First-principles data

According to HISS, tetragonal Ca<sub>2</sub>NiAgC [P4/mmm] has an average DOS within approximately ±0.4 eV of the Fermi level of 0.302 states/eV per atom, an arithmetic mean of the Voigt and Reuss shear moduli of 39.17 GPa, a Young's modulus (Voigt–Reuss–Hill average) of 98.88 GPa, a stiffness matrix element C11 of 127.8 GPa, a stiffness matrix element C12 of 21.29 GPa and a stiffness matrix element C13 of 20.39 GPa.
At the PBEsol level, a neutral Ti-on-Ni antisite defect (Ti<sub>Ni</sub>) in tetragonal Ti<sub>2</sub>PtNiCu<sub>2</sub>Al<sub>2</sub> [P-4m2] (32-atom supercell) shows an average DOS within approximately ±0.4 eV of the Fermi level of 0.579 states/eV per atom, a spin polarization near the Fermi level of -2.34 %, a net spin magnetisation per cell of 2.708 Bohr magnetons and a highest spin magnetic moment among all atomic sites of 1.010 Bohr magnetons.
At the PBEsol level, N substituting for O in corundum-type V2O3 [R-3c] (1 in 24) shows an average DOS within approximately ±0.4 eV of the Fermi level of 0.523 states/eV per atom, a spin polarization near the Fermi level of 31.90 %, a net spin magnetisation per cell of 16.99 Bohr magnetons and a highest spin magnetic moment among all atomic sites of 0.935 Bohr magnetons.
At the HSE06 level, a neutral B interstitial (B<sub>i</sub>) in cubic NbPdCu<sub>4</sub> [F-43m] (24-atom supercell) shows an average DOS within approximately ±0.4 eV of the Fermi level of 0.335 states/eV per atom.
At the HSE06 level, a neutral Mo-site vacancy (V<sub>Mo</sub>) (site 1 of 4) in triclinic TaW<sub>5</sub>Mo<sub>3</sub> [P-1] (36-atom supercell) shows an average DOS within approximately ±0.4 eV of the Fermi level of 0.397 states/eV per atom.
According to r²SCAN+SOC, In incorporated on the Au sublattice (In<sub>Au</sub>) in tetragonal Hf<sub>4</sub>IrAu [P4/mmm] (x_In = 25%) has an average DOS within approximately ±0.4 eV of the Fermi level of 0.546 states/eV per atom.
According to r²SCAN+SOC, a neutral Mo-on-Nb antisite defect (Mo<sub>Nb</sub>) (next to 7 Mo, 6 Nb and 1 Pt) in monoclinic Nb<sub>6</sub>Mo<sub>5</sub>Pt [C2/m] (24-atom supercell) has an average DOS within approximately ±0.4 eV of the Fermi level of 0.568 states/eV per atom.
At the HSE06 level, tetragonal ZrTiGe [I4/mmm] shows an average DOS within approximately ±0.4 eV of the Fermi level of 0.751 states/eV per atom.
At the PBEsol level, S incorporated on the N sublattice (S<sub>N</sub>) (site 3 of 3) in tetragonal Ti<sub>2</sub>Nb<sub>2</sub>CN<sub>3</sub> [P4mm] (1 in every 12 substituted) shows an average DOS within approximately ±0.4 eV of the Fermi level of 0.442 states/eV per atom.
According to r²SCAN+rVV10, tetragonal MgPt<sub>2</sub>In [P4/mmm] has an average DOS within approximately ±0.4 eV of the Fermi level of 0.272 states/eV per atom.
According to HSE06, Pb incorporated on the Sn sublattice (Pb<sub>Sn</sub>) (site 3 of 3) in monoclinic Sn<sub>5</sub>BiSe<sub>6</sub> [C2/m] (1 in every 20 substituted) (remark: doubtful: the cells may differ in a second way, such as a distortion that only some of them made, so their differences needn't come from the stated change) has an average DOS within approximately ±0.4 eV of the Fermi level of 0.292 states/eV per atom.
At the HSE06 level, Ti incorporated on the Ta sublattice (Ti<sub>Ta</sub>) in trigonal TaNbW<sub>4</sub> [P-3m1] (1 in every 6 substituted) shows an average DOS within approximately ±0.4 eV of the Fermi level of 0.463 states/eV per atom.
According to optB88-vdW, a neutral H interstitial in Hf2CrN3 [Immm] (30-atom cell) has an average DOS within approximately ±0.4 eV of the Fermi level of 0.312 states/eV per atom, a spin polarization near the Fermi level of -14.32 %, a net spin magnetisation per cell of 11.54 Bohr magnetons and a highest spin magnetic moment among all atomic sites of 2.483 Bohr magnetons.
According to rev-vdW-DF2, trigonal NbSn<sub>4</sub>S<sub>6</sub>Se<sub>4</sub> [P3m1] has an average DOS within approximately ±0.4 eV of the Fermi level of 0.198 states/eV per atom.
According to r2SCAN, monoclinic Zr<sub>4</sub>Zn<sub>2</sub>In<sub>5</sub> [P2/m] has an average DOS within approximately ±0.4 eV of the Fermi level of 0.396 states/eV per atom.
According to rev-vdW-DF2, tetragonal RuPt<sub>6</sub>Pd [P4/mmm] has an average DOS within approximately ±0.4 eV of the Fermi level of 1.432 states/eV per atom.
At the r2SCAN level, Ga incorporated on the Co sublattice (Ga<sub>Co</sub>) (10-fold site) in orthorhombic NiCo<sub>2</sub>Ge<sub>2</sub> [Pmma] (1 in every 12 substituted) shows an average DOS within approximately ±0.4 eV of the Fermi level of 0.605 states/eV per atom.
According to r²SCAN+rVV10, hexagonal Ni<sub>5</sub>Si<sub>3</sub> [P6<sub>3</sub>/mcm] has an average DOS within approximately ±0.4 eV of the Fermi level of 0.350 states/eV per atom.
At the PBEsol level, tetragonal CaIrPtSi<sub>2</sub> [P4/nmm] shows an average DOS within approximately ±0.4 eV of the Fermi level of 0.367 states/eV per atom.
According to r²SCAN+rVV10, a neutral Fe-on-Ga antisite defect (Fe<sub>Ga</sub>) in hexagonal Sc<sub>3</sub>FeGa<sub>3</sub>Sn<sub>2</sub> [P-62m] (27-atom supercell) (remark: doubtful) has an average DOS within approximately ±0.4 eV of the Fermi level of 0.431 states/eV per atom, a spin polarization near the Fermi level of -3.28 %, a net spin magnetisation per cell of 4.036 Bohr magnetons and a highest spin magnetic moment among all atomic sites of 2.895 Bohr magnetons.
At the r2SCAN level, a neutral Zn-site vacancy (V<sub>Zn</sub>) (14-fold site) in triclinic ScCu<sub>2</sub>Zn<sub>10</sub> [P-1] (26-atom supercell) shows an average DOS within approximately ±0.4 eV of the Fermi level of 0.349 states/eV per atom.
According to HSE06, Sn incorporated on the Mn sublattice (Sn<sub>Mn</sub>) (4-fold site) in cubic quadruple perovskite LaMn<sub>7</sub>O<sub>12</sub> (1 in every 14 substituted) has an average DOS within approximately ±0.4 eV of the Fermi level of 0.109 states/eV per atom, a spin polarization near the Fermi level of 100 %, a net spin magnetisation per cell of 53 Bohr magnetons and a highest spin magnetic moment among all atomic sites of 3.742 Bohr magnetons.
According to LDA, cubic NpH<sub>2</sub> [Fm-3m] (remark: not the ground state) has an average DOS within approximately ±0.4 eV of the Fermi level of 1.681 states/eV per atom, a spin polarization near the Fermi level of 78.81 % and a highest spin magnetic moment among all atomic sites of 2.826 Bohr magnetons.
According to HSE06, tetragonal Ti<sub>2</sub>TaNbC<sub>4</sub> [P4mm] has an average DOS within approximately ±0.4 eV of the Fermi level of 0.213 states/eV per atom.
At the r²SCAN+D3(BJ)-ATM level, I substituting for Te (site 2 of 3) in HfZrSeTe3 [Cm] (1 in 18) shows an average DOS within approximately ±0.4 eV of the Fermi level of 0.260 states/eV per atom.
At the optPBE-vdW level, P substituting for N (next to 6 Ti) in VTiCN [R3m] (1 in 8) shows an average DOS within approximately ±0.4 eV of the Fermi level of 0.521 states/eV per atom.
At the r²SCAN+rVV10 level, Re incorporated on the Fe sublattice (Re<sub>Fe</sub>) (6-fold site) in tetragonal Fe<sub>3</sub>O<sub>4</sub> [I4<sub>1</sub>/amd] (1 in every 12 substituted) (remark: doubtful) shows an average DOS within approximately ±0.4 eV of the Fermi level of 0.476 states/eV per atom, a spin polarization near the Fermi level of -99.98 %, a net spin magnetisation per cell of 47 Bohr magnetons and a highest spin magnetic moment among all atomic sites of 3.903 Bohr magnetons.
According to r²SCAN+SOC, a neutral Zr-on-Bi antisite in Zr6RuBi2 [P31m] (27-atom cell) has an average DOS within approximately ±0.4 eV of the Fermi level of 0.927 states/eV per atom.
According to HSE06, S incorporated on the O sublattice (S<sub>O</sub>) in tetragonal YbBi<sub>2</sub>O<sub>4</sub>I [P4/mmm] (1 in every 16 substituted) has an average DOS within approximately ±0.4 eV of the Fermi level of 0.395 states/eV per atom.
At the HISS level, Ti substituting for V (site 3 of 4) in V2Nb2C3Si [P3m1] (25% Ti) shows an average DOS within approximately ±0.4 eV of the Fermi level of 0.348 states/eV per atom.
According to PBEsol, C incorporated on the B sublattice (C<sub>B</sub>) in hexagonal YIr<sub>3</sub>B<sub>2</sub> [P6/mmm] (1 in every 12 substituted) has an average DOS within approximately ±0.4 eV of the Fermi level of 0.333 states/eV per atom.
According to PBEsol, tetragonal NiSe<sub>2</sub> [I4<sub>1</sub>/amd] has an average DOS within approximately ±0.4 eV of the Fermi level of 0.518 states/eV per atom.